{"formula": "RuHo₃C₄", "sg": "C2/m", "case": "spin-orbit: if heavy", "xc": "DFT (r2SCAN)", "ρ(300 K) for 8 nm × 8 nm wire (r2SCAN, SOC-corrected where applicable) [micro-ohm cm]": 63.4}
{"formula": "rock-salt NbC", "sg": "Fm-3m", "xc": "DFT (r2SCAN)", "ρ(300 K) for 8 nm × 8 nm wire (r2SCAN, SOC-corrected where applicable) [micro-ohm cm]": 28.3, "Drude relaxation time at 300 K (r2SCAN, with any spin-orbit correction) [fs]": 3.6, "r2SCAN Ziman electron-phonon resistivity at 77 K, SOC-corrected where applicable [micro-ohm cm]": 3.00, "plasma energy ħω_p calculated with r2SCAN, including any SOC shift [eV]": 7.66, "r2SCAN phonon-limited temperature coefficient of resistivity α at 300 K with any correction for spin-orbit coupling [% per K]": 0.400, "maximum-to-minimum directional resistivity ratio": 1.00}
{"formula": "MgLi₈", "sg": "I4/mmm", "xc": "DFT (r2SCAN)", "ρ(300 K) for 8 nm × 8 nm wire (r2SCAN, SOC-corrected where applicable) [micro-ohm cm]": 21.8, "Drude scattering time τ at 300 K [fs]": 10.9, "r2SCAN Ziman electron-phonon resistivity at 77 K, SOC-corrected where applicable [micro-ohm cm]": 1.62, "r2SCAN plasma frequency [eV]": 6.02, "r2SCAN phonon-limited temperature coefficient of resistivity α at 300 K with any correction for spin-orbit coupling [% per K]": 0.378, "r2SCAN electrical resistivity anisotropy ratio (max/min, including any SOC correction)": 1.01}
{"formula": "rock salt yttrium monosulphide", "sg": "Fm-3m", "case": "spin-orbit: if heavy", "xc": "DFT (r2SCAN)", "ρ(300 K) for 8 nm × 8 nm wire (r2SCAN, SOC-corrected where applicable) [micro-ohm cm]": 32.3}
{"formula": "Cd₂Ag₃", "sg": "Fdd2", "xc": "DFT (r2SCAN)", "ρ(300 K) for 8 nm × 8 nm wire (r2SCAN, SOC-corrected where applicable) [micro-ohm cm]": 17.6, "Drude relaxation time at 300 K (r2SCAN, with any spin-orbit correction) [fs]": 16.1, "r2SCAN Ziman electron-phonon resistivity at 77 K, SOC-corrected where applicable [micro-ohm cm]": 1.26, "plasma energy ħω_p calculated with r2SCAN, including any SOC shift [eV]": 7.23, "r2SCAN phonon-limited temperature coefficient of resistivity α at 300 K with any correction for spin-orbit coupling [% per K]": 0.342, "r2SCAN electrical resistivity anisotropy ratio (max/min, including any SOC correction)": 1.13}
{"formula": "La₄N₃F", "sg": "Cmmm", "xc": "DFT (r2SCAN)", "ρ(300 K) for 8 nm × 8 nm wire (r2SCAN, SOC-corrected where applicable) [micro-ohm cm]": 42.8, "Drude relaxation time at 300 K (r2SCAN, with any spin-orbit correction) [fs]": 8.1, "r2SCAN Ziman electron-phonon resistivity at 77 K, SOC-corrected where applicable [micro-ohm cm]": 3.56, "plasma energy ħω_p calculated with r2SCAN, including any SOC shift [eV]": 4.29, "r2SCAN phonon-limited temperature coefficient of resistivity α at 300 K with any correction for spin-orbit coupling [% per K]": 0.393, "r2SCAN electrical resistivity anisotropy ratio (max/min, including any SOC correction)": 1.32}
{"formula": "InMg₂N", "sg": "P6₃/mmc", "xc": "DFT (r2SCAN)", "ρ(300 K) for 8 nm × 8 nm wire (r2SCAN, SOC-corrected where applicable) [micro-ohm cm]": 42.2, "Drude relaxation time at 300 K (r2SCAN, with any spin-orbit correction) [fs]": 4.9, "r2SCAN Ziman electron-phonon resistivity at 77 K, SOC-corrected where applicable [micro-ohm cm]": 9.11, "plasma energy ħω_p calculated with r2SCAN, including any SOC shift [eV]": 4.88, "r2SCAN phonon-limited temperature coefficient of resistivity α at 300 K with any correction for spin-orbit coupling [% per K]": 0.348, "maximum-to-minimum directional resistivity ratio": 7.17}
{"formula": "ScGeO", "sg": "P4/nmm", "xc": "DFT (r2SCAN)", "ρ(300 K) for 8 nm × 8 nm wire (r2SCAN, SOC-corrected where applicable) [micro-ohm cm]": 18.7, "Drude relaxation time at 300 K (r2SCAN, with any spin-orbit correction) [fs]": 8.8, "r2SCAN Ziman electron-phonon resistivity at 77 K, SOC-corrected where applicable [micro-ohm cm]": 1.97, "plasma energy ħω_p calculated with r2SCAN, including any SOC shift [eV]": 6.59, "phonon-limited TCR at 300 K [% per K]": 0.364, "r2SCAN electrical resistivity anisotropy ratio (max/min, including any SOC correction)": 70.63}
{"formula": "DyGa3", "sg": "R-3m", "xc": "DFT (r2SCAN)", "ρ(300 K) for 8 nm × 8 nm wire (r2SCAN, SOC-corrected where applicable) [micro-ohm cm]": 44.5, "Drude relaxation time at 300 K (r2SCAN, with any spin-orbit correction) [fs]": 11.0, "r2SCAN Ziman electron-phonon resistivity at 77 K, SOC-corrected where applicable [micro-ohm cm]": 5.77, "plasma energy ħω_p calculated with r2SCAN, including any SOC shift [eV]": 3.75, "r2SCAN phonon-limited temperature coefficient of resistivity α at 300 K with any correction for spin-orbit coupling [% per K]": 0.352, "maximum-to-minimum directional resistivity ratio": 1.68}
{"formula": "Zr₂N", "sg": "P4₂/mnm", "xc": "DFT (r2SCAN)", "ρ(300 K) for 8 nm × 8 nm wire (r2SCAN, SOC-corrected where applicable) [micro-ohm cm]": 22.3, "Drude relaxation time at 300 K (r2SCAN, with any spin-orbit correction) [fs]": 11.3, "phonon-limited electrical resistivity at 77 K from the Ziman formula [micro-ohm cm]": 2.68, "plasma energy ħω_p calculated with r2SCAN, including any SOC shift [eV]": 3.98, "r2SCAN phonon-limited temperature coefficient of resistivity α at 300 K with any correction for spin-orbit coupling [% per K]": 0.420, "r2SCAN electrical resistivity anisotropy ratio (max/min, including any SOC correction)": 2.81}
{"formula": "Al₁₂ZnMg₁₆", "sg": "I-43m", "xc": "DFT (r2SCAN)", "ρ(300 K) for 8 nm × 8 nm wire (r2SCAN, SOC-corrected where applicable) [micro-ohm cm]": 41.4, "Drude relaxation time at 300 K (r2SCAN, with any spin-orbit correction) [fs]": 12.2, "r2SCAN Ziman electron-phonon resistivity at 77 K, SOC-corrected where applicable [micro-ohm cm]": 2.79, "plasma energy ħω_p calculated with r2SCAN, including any SOC shift [eV]": 4.65, "r2SCAN phonon-limited temperature coefficient of resistivity α at 300 K with any correction for spin-orbit coupling [% per K]": 0.372, "r2SCAN electrical resistivity anisotropy ratio (max/min, including any SOC correction)": 1.00}
{"formula": "LaAg10Zn2", "sg": "C2/m", "case": "spin-orbit: if heavy", "xc": "DFT (r2SCAN)", "ρ(300 K) for 8 nm × 8 nm wire (r2SCAN, SOC-corrected where applicable) [micro-ohm cm]": 30.7}
{"formula": "Mo2BeB", "sg": "Amm2", "xc": "DFT (r2SCAN)", "ρ(300 K) for 8 nm × 8 nm wire (r2SCAN, SOC-corrected where applicable) [micro-ohm cm]": 21.2, "Drude relaxation time at 300 K (r2SCAN, with any spin-orbit correction) [fs]": 10.5, "phonon-limited electrical resistivity at 77 K from the Ziman formula [micro-ohm cm]": 1.31, "plasma energy ħω_p calculated with r2SCAN, including any SOC shift [eV]": 5.52, "r2SCAN phonon-limited temperature coefficient of resistivity α at 300 K with any correction for spin-orbit coupling [% per K]": 0.423, "r2SCAN electrical resistivity anisotropy ratio (max/min, including any SOC correction)": 1.71}
{"formula": "Zr2InC MAX phase", "sg": "P63/mmc", "xc": "DFT (r2SCAN)", "ρ(300 K) for 8 nm × 8 nm wire (r2SCAN, SOC-corrected where applicable) [micro-ohm cm]": 22.0, "Drude relaxation time at 300 K (r2SCAN, with any spin-orbit correction) [fs]": 21.3, "r2SCAN Ziman electron-phonon resistivity at 77 K, SOC-corrected where applicable [micro-ohm cm]": 2.12, "r2SCAN plasma frequency [eV]": 3.84, "r2SCAN phonon-limited temperature coefficient of resistivity α at 300 K with any correction for spin-orbit coupling [% per K]": 0.392, "r2SCAN electrical resistivity anisotropy ratio (max/min, including any SOC correction)": 5.57}
{"formula": "Zn₂MgY", "sg": "Fm-3m", "case": "spin-orbit: if heavy", "xc": "DFT (r2SCAN)", "ρ(300 K) for 8 nm × 8 nm wire (r2SCAN, SOC-corrected where applicable) [micro-ohm cm]": 22.5}
{"formula": "Cu₄SrSi₂", "sg": "Cmmm", "xc": "DFT (r2SCAN)", "ρ(300 K) for 8 nm × 8 nm wire (r2SCAN, SOC-corrected where applicable) [micro-ohm cm]": 20.0, "Drude relaxation time at 300 K (r2SCAN, with any spin-orbit correction) [fs]": 9.4, "r2SCAN Ziman electron-phonon resistivity at 77 K, SOC-corrected where applicable [micro-ohm cm]": 2.04, "plasma energy ħω_p calculated with r2SCAN, including any SOC shift [eV]": 6.30, "r2SCAN phonon-limited temperature coefficient of resistivity α at 300 K with any correction for spin-orbit coupling [% per K]": 0.371, "maximum-to-minimum directional resistivity ratio": 1.20}
{"formula": "Y₅Se₄S", "sg": "I4/mmm", "xc": "DFT (r2SCAN)", "ρ(300 K) for 8 nm × 8 nm wire (r2SCAN, SOC-corrected where applicable) [micro-ohm cm]": 53.9, "Drude relaxation time at 300 K (r2SCAN, with any spin-orbit correction) [fs]": 3.8, "r2SCAN Ziman electron-phonon resistivity at 77 K, SOC-corrected where applicable [micro-ohm cm]": 10.36, "plasma energy ħω_p calculated with r2SCAN, including any SOC shift [eV]": 5.10, "phonon-limited TCR at 300 K [% per K]": 0.346, "r2SCAN electrical resistivity anisotropy ratio (max/min, including any SOC correction)": 2.26}
{"formula": "Nb₂ScB₆", "sg": "P6/mmm", "case": "spin-orbit: if heavy", "xc": "DFT (r2SCAN)", "ρ(300 K) for 8 nm × 8 nm wire (r2SCAN, SOC-corrected where applicable) [micro-ohm cm]": 19.4}
{"formula": "Sc2GaAs", "sg": "Cmcm", "xc": "DFT (r2SCAN)", "ρ(300 K) for 8 nm × 8 nm wire (r2SCAN, SOC-corrected where applicable) [micro-ohm cm]": 42.4, "Drude relaxation time at 300 K (r2SCAN, with any spin-orbit correction) [fs]": 17.3, "r2SCAN Ziman electron-phonon resistivity at 77 K, SOC-corrected where applicable [micro-ohm cm]": 4.50, "plasma energy ħω_p calculated with r2SCAN, including any SOC shift [eV]": 2.85, "phonon-limited TCR at 300 K [% per K]": 0.373, "r2SCAN electrical resistivity anisotropy ratio (max/min, including any SOC correction)": 4.49}
{"formula": "Ag₅Mg₂", "sg": "C2/c", "xc": "DFT (r2SCAN)", "ρ(300 K) for 8 nm × 8 nm wire (r2SCAN, SOC-corrected where applicable) [micro-ohm cm]": 16.2, "Drude relaxation time at 300 K (r2SCAN, with any spin-orbit correction) [fs]": 20.0, "r2SCAN Ziman electron-phonon resistivity at 77 K, SOC-corrected where applicable [micro-ohm cm]": 0.88, "plasma energy ħω_p calculated with r2SCAN, including any SOC shift [eV]": 7.25, "r2SCAN phonon-limited temperature coefficient of resistivity α at 300 K with any correction for spin-orbit coupling [% per K]": 0.352, "maximum-to-minimum directional resistivity ratio": 1.64}
{"formula": "Al2Ti5N3", "sg": "R-3m", "xc": "DFT (r2SCAN)", "ρ(300 K) for 8 nm × 8 nm wire (r2SCAN, SOC-corrected where applicable) [micro-ohm cm]": 51.7, "Drude relaxation time at 300 K (r2SCAN, with any spin-orbit correction) [fs]": 13.5, "r2SCAN Ziman electron-phonon resistivity at 77 K, SOC-corrected where applicable [micro-ohm cm]": 2.29, "plasma energy ħω_p calculated with r2SCAN, including any SOC shift [eV]": 2.93, "r2SCAN phonon-limited temperature coefficient of resistivity α at 300 K with any correction for spin-orbit coupling [% per K]": 0.468, "maximum-to-minimum directional resistivity ratio": 1.96}
{"formula": "Sc₆As₅Se", "sg": "C2/m", "xc": "DFT (r2SCAN)", "ρ(300 K) for 8 nm × 8 nm wire (r2SCAN, SOC-corrected where applicable) [micro-ohm cm]": 55.0, "Drude relaxation time at 300 K (r2SCAN, with any spin-orbit correction) [fs]": 26.6, "r2SCAN Ziman electron-phonon resistivity at 77 K, SOC-corrected where applicable [micro-ohm cm]": 1.58, "plasma energy ħω_p calculated with r2SCAN, including any SOC shift [eV]": 3.37, "r2SCAN phonon-limited temperature coefficient of resistivity α at 300 K with any correction for spin-orbit coupling [% per K]": 0.390, "r2SCAN electrical resistivity anisotropy ratio (max/min, including any SOC correction)": 1.03}
{"formula": "YSr₂O₃", "sg": "Immm", "xc": "DFT (r2SCAN)", "ρ(300 K) for 8 nm × 8 nm wire (r2SCAN, SOC-corrected where applicable) [micro-ohm cm]": 43.4, "Drude relaxation time at 300 K (r2SCAN, with any spin-orbit correction) [fs]": 9.6, "r2SCAN Ziman electron-phonon resistivity at 77 K, SOC-corrected where applicable [micro-ohm cm]": 2.39, "plasma energy ħω_p calculated with r2SCAN, including any SOC shift [eV]": 4.32, "r2SCAN phonon-limited temperature coefficient of resistivity α at 300 K with any correction for spin-orbit coupling [% per K]": 0.408, "r2SCAN electrical resistivity anisotropy ratio (max/min, including any SOC correction)": 1.16}
{"formula": "GaNiPr₃", "sg": "Pmc2₁", "case": "spin-orbit: if heavy", "xc": "DFT (r2SCAN)", "ρ(300 K) for 8 nm × 8 nm wire (r2SCAN, SOC-corrected where applicable) [micro-ohm cm]": 193.4}